Calculated properties

According to r2SCAN+U, cobalt hydroxychloride [C2/m, #12] has an isochoric specific heat at 298 K of 0.712 J/(g K). According to r2SCAN, zinc silicate-III has an isochoric specific heat at 298 K of 0.549 J/(g K). At the r2SCAN level, laurionite-type lead hydroxybromide shows an isochoric specific heat at 298 K of 0.259 J/(g K). At the r2SCAN+rVV10 level, BiSeI [Pnma] shows an isochoric specific heat at 298 K of 0.176 J/(g K). At the r2SCAN+U level, CaVF4 [C2/c, #15] shows an isochoric specific heat at 298 K of 0.769 J/(g K). According to r2SCAN, ZrVO4F [C2/m, #12] has an isochoric specific heat at 298 K of 0.579 J/(g K). According to r2SCAN, GaSb3(PO4)6 [R3] has an isochoric specific heat at 298 K of 0.535 J/(g K). According to r2SCAN, K2Mg2Si2O7 [P-31m, #162] has an isochoric specific heat at 298 K of 0.779 J/(g K). At the r2SCAN+U level, FeCrV4O12 [C2, #5] shows an isochoric specific heat at 298 K of 0.645 J/(g K). According to r2SCAN, hafnium tetrafluoride [C2/c, #15] has an isochoric specific heat at 298 K of 0.405 J/(g K). According to r2SCAN, sodium iodate [Pnma, #62] has an isochoric specific heat at 298 K of 0.502 J/(g K). According to r2SCAN, CaFe2O4-type BaHo2O4 has an isochoric specific heat at 298 K of 0.279 J/(g K). At the r2SCAN level, Na2Ba2B10O17(OH)2 [C2, #5] shows an isochoric specific heat at 298 K of 0.637 J/(g K). According to r2SCAN+rVV10, BaY2Se4 [Pnma] has an isochoric specific heat at 298 K of 0.267 J/(g K). According to r2SCAN, NiC2N4H2 [Pnnm] has an isochoric specific heat at 298 K of 0.892 J/(g K). According to r2SCAN+rVV10, Cu2CdSiTe2Se2 [Fmm2, #42] has an isochoric specific heat at 298 K of 0.276 J/(g K). According to r2SCAN+rVV10, CsAuPSeS2 [C2/m, #12] has an isochoric specific heat at 298 K of 0.266 J/(g K). At the r2SCAN+U+rVV10 level, Mn2PdO6 [P-31m, #162] shows an isochoric specific heat at 298 K of 0.496 J/(g K). At the r2SCAN level, Ba3Al2N4 [C2/c, #15] shows an isochoric specific heat at 298 K of 0.344 J/(g K). At the r2SCAN level, TlV3O8 [P21/m, #11] shows an isochoric specific heat at 298 K of 0.452 J/(g K). According to r2SCAN, FeRuTe4 [P2/m, #10] has an isochoric specific heat at 298 K of 0.211 J/(g K). According to r2SCAN+rVV10, Ba2La2Se5 [Cmce, #64] has an isochoric specific heat at 298 K of 0.231 J/(g K). According to r2SCAN, FeSbS [P21/c, #14] has an isochoric specific heat at 298 K of 0.313 J/(g K). At the r2SCAN level, zinc azide [C2, #5] shows an isochoric specific heat at 298 K of 0.772 J/(g K).